Calculated properties

* ZnMn$_3$(P$_2$O$_7$)$_2$ [P2$_1$/c]: r2SCAN+U electron mass (along b) 0.52 m_e, electron mass (at 11° from a) 0.54 m_e, electron mass (at 11° from the normal to the ab plane) 0.60 m_e
* AuPCl$_4$ [P2$_1$/c]: r2SCAN+rVV10 electron mass (at 2° from the normal to the ab plane) 0.53 m_e, electron mass (along b) 1.5 m_e, electron mass (at 2° from a) 3.6 m_e
* Ge$_3$As$_2$P [C2/m]: r2SCAN+rVV10 electron mass (at 6° from the normal to the ab plane) 0.21 m_e, electron mass (along b) 0.29 m_e, electron mass (at 6° from a) 0.45 m_e
* Rb$_2$AgSc$_3$F$_{12}$ [R-3m]: r2SCAN meta-GGA electron mass (in the ab plane) 0.77 m_e, electron mass (along c) 0.70 m_e
* C15H15NO [P21]: r2SCAN+rVV10 electron mass (at 8° from the normal to the bc plane) 3.5 m_e, electron mass (along b) 4.7 m_e, electron mass (at 8° from c) 5.8 m_e
* Na$_2$Co(CO$_3$)$_2$ [P-1]: r2SCAN+U electron mass (at 2° from a) 46 m_e
* K3EuSb2O6 [P-3m1]: r2SCAN meta-GGA electron mass (in the ab plane) 5.0 m_e, electron mass (along c) 34 m_e
* Li$_2$AgNp$_3$S$_8$ [R3m]: r2SCAN meta-GGA electron mass (in the ab plane) 1.9 m_e, electron mass (along c) 9.8 m_e